Calculated properties

compound, symmetry, functional, result
CuAuTeSe3, P2_1/m, HSE06 with spin–orbit coupling, undoped electrical conductivity over relaxation time along the third principal axis at 300 K 0.00088 ×10¹⁸ per Ω m s; undoped electrical conductivity over relaxation time along the third principal axis at 600 K 0.084 ×10¹⁸ per Ω m s; undoped electrical conductivity over relaxation time along the third principal axis at 900 K 0.47 ×10¹⁸ per Ω m s
La2Ag2O2SeS, P4mm, r2SCAN with spin–orbit coupling, undoped conductivity σ along lattice vector a divided by scattering time τ at 900 K 0.00019 ×10¹⁸ per Ω m s; intrinsic c-axis conductivity normalised by the relaxation time τ at 900 K 0.00012 ×10¹⁸ per Ω m s
BaSnO2, P2_1/c, r2SCAN with spin–orbit coupling, σ/τ at zero doping and T = 900 K 0.00010 ×10¹⁸ per Ω m s
In2F3, C2/m, r2SCAN with spin–orbit coupling, "intrinsic σ/τ along the most conductive axis at 600 K 3.7e-05 ×10¹⁸ per Ω m s; intrinsic σ/τ along the most conductive axis at 900 K 0.0042 ×10¹⁸ per Ω m s; undoped electrical conductivity normalised by relaxation time τ (second principal axis, 600 K) 1.5e-05 ×10¹⁸ per Ω m s; undoped electrical conductivity normalised by relaxation time τ (second principal axis, 900 K) 0.0018 ×10¹⁸ per Ω m s; undoped electrical conductivity over relaxation time along the third principal axis at 600 K 1.1e-05 ×10¹⁸ per Ω m s; undoped electrical conductivity over relaxation time along the third principal axis at 900 K 0.0011 ×10¹⁸ per Ω m s"